Q: What does HISS give for PrZnSbO in P4/nmm?
A: The calculated bandgap energy is 1.2 eV.